First-principles data

Crystal	Symmetry	System	Method	Result
MgCN2	R-3m	-	hybrid DFT (HSE06)	computed E_g (direct) 5.873 eV
(100)-oriented MgAg2TiSe4 surface	No. 82	11.8-Å-thick slab	HISS	computed E_g (direct) 2.589 eV
(11-20)-oriented Sc2CS surface	No. 194	3.4-Å-thick slab	rev-vdW-DF2	computed E_g (direct) 1.412 eV
CsRb4Br5	No. 71	-	HSE12s	computed E_g (direct) 5.443 eV
BaCuBSe3	C2/m	-	hybrid DFT (HSE06)	computed E_g (direct) 1.527 eV; hole eff. mass (directional harmonic avg.) 0.567 m₀
(010)-oriented Ag2HgGeSeTe3 surface	No. 8	4.4-Å-thick slab	hybrid DFT (HSE06)	computed E_g (direct) 2.310 eV
(010)-oriented Y2LuScO6 surface	No. 14	10.9-Å-thick slab	HISS	computed E_g (direct) 5.540 eV
SnHgSe2	R3m	-	HSE06@PBE	computed E_g (direct) 0.646 eV
(010)-oriented CaH2PbO2Br2 surface	No. 8	5.8-Å-thick slab	hybrid DFT (HSE06)	computed E_g (direct) 4.231 eV
SrBi2O4	No. 166	-	HSE06+D3	computed E_g (direct) 3.850 eV; hole eff. mass (directional harmonic avg.) 1.109 m₀
TeAsI	No. 11	two-dimensional crystal, 3L	HSE06+D3	computed E_g (direct) 1.432 eV
CaAgAsO4	No. 82	-	DFT (r2SCAN)	computed E_g (direct) 2.266 eV
Ge3Si	P21/m	(001) surface, 13.0 Å film, hydrogen-capped	DFT (LDA)	computed E_g (direct) 0.454 eV
(010)-oriented Ba3Sc2Bi4 surface	No. 12	4.9-Å-thick slab	hybrid DFT (HSE06)	computed E_g (direct) 1.337 eV
(11-20)-oriented LaAlWO6 surface	No. 149	5.1-Å-thick slab	r2SCAN+D3(BJ)	computed E_g (direct) 3.405 eV
W2S3Te	P2/m	sheet, 1 layer	DFT (LDA)	computed E_g (direct) 1.640 eV